First-principles data

- monoclinic HfO2 (No. 14), interstitial C atom, charge +1, C1 symmetry, local vibrational mode: the highest of 2: DFT (r2SCAN) fraction of the mode's kinetic energy localized on the defect's C atom 0.70, fraction of the mode's kinetic energy on one O atom 1.42 Å from the defect C atom 0.17, fraction of the mode's kinetic energy on one O atom 1.43 Å from the defect C atom 0.13
- pristine TiN(100), reaction pyrrole → C4H4N* + H* (by C-H scission, on the surface's metal atoms), 1.16 nm² cell, gas at 10 Pa: transition-state theory on r2SCAN+rVV10 (remark: this method missed its lab check on sticking probabilities; with estimated vibrations) activation energy for reaction out of the adsorbed state from the Arrhenius equation at 250 °C 1.47 eV, log10 of the frequency factor for reaction of the adsorbed molecule in s⁻¹ at 250 °C 12.7, log10 k_fwd (k_fwd in s⁻¹, adsorbed reactant) at 250 °C -1.4, log10(k_−1/s⁻¹) for the reverse step at 250 °C 4.8, log10 of the reaction probability at 250 °C -10.9
- amorphous In-Ga-Zn oxide (In:Ga:Zn = 1:1:4), O atom (bonded to 1 In, 1 Ga and 2 Zn; 3.67 Å from the defect) at an O vacancy (charge +2; the missing O was bonded to 1 Ga and 3 Zn; nearest metals Zn at 2.2 Å, Zn at 2.4 Å, Ga at 2.4 Å, Zn at 2.6 Å and Ga at 3.1 Å): HSE06 on r2SCAN geometries (remark: such values missed their lab check; a learned potential made the glass) ¹⁷O NMR quadrupolar coupling parameter C_Q -4.36 MHz
- KTaO3 in its perovskite form, (001) film at -3% biaxial strain, space group P4mm, pseudocubic axes a ≤ b: r2SCAN+rVV10 (remark: this method missed its lab check; functionals give different space groups; r2SCAN+rVV10 missed a lab check of how strain shifts anatase's soft mode; the soft mode is very sensitive to the pseudopotentials) frequency of the a-polarised soft phonon 181 cm^-1, frequency of the soft mode polarized along b 181 cm^-1, soft-mode frequency (E ∥ c) 278 cm^-1, soft-mode fraction of the ionic dielectric constant along a 0.39, soft-mode fraction of the ionic dielectric constant along b 0.39, relative contribution of the soft mode to the lattice dielectric constant along c 0.81
- bare CoSi2(111) slab whose topmost trilayer is Si–Co–Si, C atom (in C4CoO4; bonded to O and Co, and to Co of the surface) of reacted Co2(CO)8 (split into 2 × C4CoO4 (on Co and Si)), coverage 0.91 per nm²: RPBE ΔSCF on r2SCAN+rVV10 geometries (remark: its lab check passed, but had no case like this; other products may be lower) C 1s BE (vs. E_F, one-point calibration to experiment) 285.65 eV
- hafnon (HfSiO4), Hf vacancy, net spin 0 μB at charge -2 and 1 μB at charge -3: DD-r2SCAN (remark: a lower electronic state was found; one charge is never the lowest (negative U); one vibration describes it poorly; from an extrapolated curve; such barriers missed their lab check, and real ones can be far lower) classical electron capture barrier at charge -2 from the configuration coordinate diagram 0.04 eV
- Ga1 Hf2 Sb3 (No. 115), r2SCAN structure: r2SCAN with spin–orbit coupling + Boltzmann transport with a constant mean free path (remark: the same calculation in r2SCAN missed its lab check; the mean Hall coefficient's sign depends on the scattering that is assumed; so anisotropic that a polycrystal's value can lie far from the mean) 295 K ordinary Hall coeff. (low field, B along a, − for electrons, + for holes) 3.09 ×10⁻¹⁰ m³/C, ordinary weak-field Hall coefficient at 295 K with the field along the c axis (negative for electron-like carriers) 2.53 ×10⁻¹⁰ m³/C, direction-averaged ordinary low-field Hall coefficient R_H at 295 K (negative for electrons) 2.90 ×10⁻¹⁰ m³/C
- Al5 W1 (No. 182), 0.2 at.% excess Al: RPBE + transition-state theory with r2SCAN vibrations (remark: the same calculation in r2SCAN missed its lab check on diffusion in compounds; a lower path may exist) Arrhenius activation energy of the c-axis mass-transport diffusion coefficient of Al (not the tracer coefficient) at 300 °C 2.20 eV, base-10 logarithm of the net-transport diffusion coefficient of aluminum along [001], as distinct from its tracer value, in cm²/s at 100 °C -30.3, base-10 logarithm of the net-transport diffusion coefficient of aluminum along [001], as distinct from its tracer value, in cm²/s at 300 °C -19.9, base-10 logarithm of the net-transport diffusion coefficient of aluminum along [001], as distinct from its tracer value, in cm²/s at 400 °C -17.1